r²SCAN+rVV10 gives a freestanding (100)-oriented HfO2 thin film 6 cation layers thick, cut from the ferroelectric orthorhombic Pca2_1 phase (polar axis: c, adsorbed NH3: 2 per face, cell area: 25 Å²) (remark: not checked against measurements; it may have no barrier to the lower form; only metastable) a polar displacement in the middle of the film as a fraction of the bulk value, along the bulk displacement direction of 84 % and a mid-film cation–anion polar displacement (in-plane magnitude) of 0.243 angstrom.